{"compound": "amorphous phase of In-Ga-Zn-O with 1:3:2 cation stoichiometry", "system": "O atom (bonded to 2 Ga and 1 Zn at 1.83 to 1.95 Å), defect-free, melt-quenched sample 3", "method": "HSE06 on r²SCAN geometries", "remark": "such values missed their lab check; a learned potential made the glass", "¹⁷O quadrupole coupling constant (C_Q) [MHz]": 5.36}
{"compound": "cristobalite-like GeSe2", "space_group": "No. 122", "system": "phosphorus dopant on a selenium site (PSe)", "method": "HSE06", "P–Ge nearest-neighbour bond length for charge +1 [angstrom]": 2.28, "off-centre displacement of the P atom at charge +1 [angstrom]": 0.90, "P–Ge nearest-neighbour bond length for charge 0 [angstrom]": 2.33, "off-centre displacement of the P atom at charge 0 [angstrom]": 0.19, "P–Ge nearest-neighbour bond length for charge -1 [angstrom]": 2.24, "off-centre displacement of the P atom at charge -1 [angstrom]": 0.09}
{"compound": "gas-phase ion-pair formation e⁻ + TeH(OEt) → TeH⁻ + OEt⁺ (rearranged) + e⁻", "method": "r²SCAN-D4//ωB97X-D3(BJ)", "remark": "not checked against measurements", "minimum energy thermochemically required for the reaction at 0 K [eV]": 6.27}
{"compound": "m-HfO2(001) on a-SiO2", "system": "O atom (bonded to 3 Hf at 2.07 to 2.10 Å; 2.8 Å from the defect's centre; 3.2 Å into the monoclinic HfO2 from the interface) at an O vacancy with added 2 H (charge 0; 1.2 Å into the monoclinic HfO2 from the interface) in a stack", "method": "PBEsol ΔSCF on HSE06 geometries", "remark": "atoms' shifts narrowly missed their lab check; one small model of the interface", "O 1s binding energy shift with respect to the average peak position within the monoclinic HfO2 without the defect [eV]": 0.04, "initial-state contribution to the O 1s core-level shift relative to the average line inside defect-free monoclinic HfO2 [eV]": 0.07, "O 1s ΔBE, final-state part (ref. mean line inside defect-free m-HfO2) [eV]": -0.03}
{"compound": "hydroxylated monoclinic HfO2(-111), with 2.3 terminal OH and 2.3 bridging OH per nm²", "system": "band of the bend of OH bonded to two Hf (the lower in wavenumber of 2 such; 3 modes per cell) at the reacting site before the step O-H* + HfI4 → O-HfI3* + HI, 1.3 nm² cell", "method": "rev-vdW-DF2", "remark": "such values missed their lab check in r2SCAN+rVV10", "intensity-weighted mean harmonic frequency [cm^-1]": 948}
{"compound": "H-WSTe/WSe2 heterobilayer with AbA CaC stacking (top layer S-W-Te from the bottom up)", "system": "sites labeled bottom to top, uppercase for anions and lowercase for cations, strained to the same lattice parameter", "method": "HSE06 on r²SCAN+rVV10 geometries", "remark": "not checked against measurements", "vacuum-aligned VBM at Γ (upper-side vacuum) [eV]": -3.881, "share of the VBM partial charge density in layer 1 from the bottom [%]": 65, "share of the VBM partial charge density in layer 2 from the bottom [%]": 35, "CBM energy at 0.56 of the distance from Γ to K, referenced to the top-surface vacuum level [eV]": -2.852, "layer 1 contribution to the CBM (layers counted from the bottom) [%]": 2, "layer 2 contribution to the CBM (layers counted from the bottom) [%]": 98}
{"compound": "beta-Si3N4", "system": "tantalum dopant on a silicon site (TaSi), net magnetization 0 μB (q = -1), 1 μB (q = -2)", "method": "r²SCAN", "remark": "the spin is unsure; such values missed their lab check", "structural relaxation energy of the q = -1 state from the atomic positions of the q = -2 state [eV]": 0.75, "Huang–Rhys factor on the q = -1 potential energy surface, starting from the q = -2 structure": 18, "effective phonon energy ħΩ in charge state -1, along the -1/-2 configuration coordinate [meV]": 34, "structural relaxation energy of the q = -2 state from the atomic positions of the q = -1 state [eV]": 0.72, "Huang–Rhys factor on the q = -2 potential energy surface, starting from the q = -1 structure": 16, "effective phonon energy ħΩ in charge state -2, along the -1/-2 configuration coordinate [meV]": 34}
{"compound": "Cu(001)/P4mm-PbZr0.5Ti0.5O3(001)/Cu(001) junction in short circuit", "system": "17 cation planes thick, ending in PbO, ordered alloy, fcc Cu strained to fit the film, single domain", "method": "PBEsol on r²SCAN+rVV10 geometries", "remark": "the same calculation in r2SCAN+rVV10 missed its lab check; an interface reacted; includes any change in the interface's bonding", "change in electron barrier height on polarisation reversal (pointing away from the electrode minus towards it) [eV]": 0.13}
{"compound": "isolated neutral Ne–W diatomic system", "system": "lowest-energy electronic solution found, head-on encounter, energy as E_CM", "method": "scalar-relativistic CCSD(T)", "remark": "not checked against measurements", "minimum approach distance at an energy of 1000 eV [angstrom]": 0.512, "minimum approach distance at an energy of 3000 eV [angstrom]": 0.3504}
{"compound": "Ta at the coincidence interface of Cu(111) with Ta-terminated WC-type TaN(0001)", "system": "on the most strongly compressed Cu site, 0.66 nm²/solute, 4:3 matched surface cells, rotated 30°, TaN strained by -0.6%/-0.6%", "method": "r²SCAN", "remark": "not checked against measurements; an idealized interface, with no sites tried inside the TaN", "segregation energy relative to a substitutional site in bulk Cu (negative = favorable segregation) [eV]": -0.23}
{"compound": "MeCp adsorbed on Sc/Si-terminated ScSi(010) (axes c < a < b)", "method": "optB88-vdW//rev-vdW-DF2", "remark": "the same calculation in rev-vdW-DF2 missed its lab check", "ΔE_form (ref. CH4(g) and H2(g)) [eV]": 4.16}
{"compound": "clean Cu(111)", "system": "reaction Hf(OtBu)4 → C16H35HfO4* + H* (by C-H scission; Hf(OtBu)4 = tetrakis(tert-butoxo)hafnium) at a full inhibitor layer of 3-hexyne (bound by hexyne → C6H9* + ½ H2; 2.7 per nm²), cell footprint 1.48 nm², gas pressure set to 10 Pa", "method": "transition-state theory on rev-vdW-DF2//r²SCAN+rVV10", "remark": "not checked against measurements; assumes that the H is carried off; the inhibitors move aside, over an unknown barrier; with estimated vibrations", "log10 of the net turnover frequency in s⁻¹ at 150 °C, neglecting competing reactions": -24.7, "log10 of the net turnover frequency in s⁻¹ at 250 °C, neglecting competing reactions": -21.0, "log10 of the net turnover frequency in s⁻¹ at 350 °C, neglecting competing reactions": -18.5}